DFT results

Within r²SCAN+rVV10, a (001)-oriented CsPd4Al2Te2 surface in I4/mmm (alternate slab termination) is found to have a surface energy of 0.59 J/m2. Within B3LYP-D3(BJ), HF + CF₃COOH (T = 240 °C, p = 10000 Pa) (remark: the pressure is the additive's, beside 1,000 Pa of HF) is found to have a helper's saddle energy on nitride of -0.45 eV. Within r²SCAN, Ba2CaH6 in P-62m is found to have a formation energy of -0.62 eV/atom. Na3BaLaO4 in P21/m was studied in r²SCAN, where its volume equals 17.2 Å³/atom. Within r²SCAN hyperfine tensor, ClV⁺ in 3C-SiC with side Sn and back Sn at (0, +2, −2)% strain is found to have a dipolar coupling b of ¹³C at C1 of 18.9 MHz. ZrNiAl-type ScRuSi was studied in r²SCAN, where its volume equals 15.3 Å³/atom. Within r²SCAN, ScNiAs in P-62m is found to have a calculated band gap of 0.00 eV. BAs:Be ([Be] = 10^19.34 cm⁻³, growth temperature 900 °C, anion share 1) was studied in our DFT code (r²SCAN), where its log10 of the holes per cm³ equals 19.34, its acceptor level equals 0.0464 eV, its log10 of the solubility per cm³ equals 19.52 and its supersaturation equals -0.0882 eV. Er3Pt2 in I4/mcm was studied in r²SCAN, where its density equals 13.12 g/cm³, its energy above competing phases equals 22 meV/atom and its states at Fermi level equals 0.76 per eV per atom. TlHf2ZrS6 in Cm was studied in r²SCAN, where its density equals 5.19 g/cm³, its energy above competing phases equals -3 meV/atom, its cohesive energy equals 5.47 eV/atom and its states at Fermi level equals 0.32 per eV per atom. Within r²SCAN, sulvanite-type Cu3TaS4 is found to have a formation energy of -0.72 eV/atom. CuAu-ordered GaAlAs2 in P-4m2 was studied in HSE06+D3, where its calculated band gap equals 1.96 eV. EuNbF6 in R-3m was studied in r²SCAN, where its elongation of the equilibrium shape equals 1, its flatness of the equilibrium shape equals 1.06, its mean surface energy of the equilibrium shape equals 0.26 J/m² and its formation energy of a 5 nm particle equals -3.527 eV per atom. Within r²SCAN, NaCa2YO4 in I4/mmm is found to have a hole self-trapping energy of 0.64 eV and a depth of the self-trapped hole's level of 1.71 eV. lithium-doped SnS with a dopant concentration of 10^19 cm⁻³, annealed at 275 °C after growth at 400 °C, an anion share of 1 and a hydrogen partial pressure of 10^−2.5 bar was studied in our DFT code (r²SCAN) (remark: hydrogen from H2 or its compound with the anion, whichever gives it the lower chemical potential), where its log10 of the holes per cm³ equals 19.80, its log10 of the solubility per cm³ equals 20.37 and its supersaturation equals -0.318 eV. Na2SrO2 in P-3m1 was studied in r²SCAN, where its calculated band gap equals 3.40 eV. Within r²SCAN, 2H-SiC is found to have a shear modulus of 201 GPa and a Young's modulus of 466 GPa. In the lab, SiC (hexagonal (α)) shows a shear modulus of 192 GPa (ceramic, 293 K, high purity, hot-pressed powder). In the lab, SiC (hexagonal, P63mc) shows a Young's modulus of 400 GPa (single crystal, whisker). Within r²SCAN, CsRb3Nb4Cl24 in P2 is found to have a magnetic moment of 0.00 μB/atom. Within r²SCAN+rVV10, the (100) surface of spinel Y2CdS4 in Fd-3m is found to have a surface energy of 0.80 J/m2. Within PBE, the H–Si–(μ-O)–Si(NH)(NH)–OCH3 surface dimer is found to have a strain and crowding energy of 1.43 eV per dimer and an ionisation energy of 3.79 eV. PbSi2O5 in Pmn21 was studied in r²SCAN, where its density equals 4.87 g/cm³, its energy above competing phases equals 41 meV/atom and its cohesive energy equals 5.87 eV/atom. Within r²SCAN+rVV10, TlZnGaS4 in I-4 is found to have a density of 4.96 g/cm³, an energy above competing phases of 75 meV/atom and a cohesive energy of 3.41 eV/atom. H|Si2Ge2Si2|CH3 with 16.5×10¹² holes per cm² was studied in VASP (PBE, rigid bands), where its Stark shift of the gap equals -87 meV. Within a learned potential, BaLa3Pr2Ni6 in P21/m (pair: Ba La) is found to have a cost of the cheapest exchange of two atoms by a learned potential, in cells that it relaxed and DFT didn't of 0.09 eV and a height of the lowest other order in the smallest cells, or in any if it lies clearly below the crystal, by a learned potential, in cells that it relaxed and DFT didn't of -11 meV per atom. Within r²SCAN+rVV10, the (0001) surface of Sr2Bi2S5 in P-3m1 is found to have an ionization potential of 6.91 eV. Within r²SCAN, BaCu3Se3 in Cmcm is found to have a magnetic moment of 0.00 μB/atom. Within r²SCAN, the (0001) surface of BaScCu4 in P6/mmm is found to have a work function of 1.81 eV. Y3AsO6 in P-1 was studied in r²SCAN+rVV10, where its density equals 4.81 g/cm³ and its cohesive energy equals 6.54 eV/atom. Within r²SCAN, Sr2Y2CuGa3 in Pmm2 is found to have a volume of 26.9 Å³/atom. AcRuGe in P4/nmm was studied in r²SCAN, where its density equals 9.24 g/cm³, its cohesive energy equals 5.22 eV/atom and its states at Fermi level equals 0.701 per eV per atom. a (0001)-oriented RbHo3Al10C10 surface in P-3m1 was studied in r²SCAN (remark: 4f levels left out), where its semilocal ionisation energy equals 2.03 eV and its semilocal electron affinity equals 1.67 eV. Within the study of a defect (r²SCAN+rVV10, against HSE06's band edges), interstitial H in YInS2 in R-3m is found to have a defect's formation energy in mid-gap, under the growth that favours it of 1.45 eV.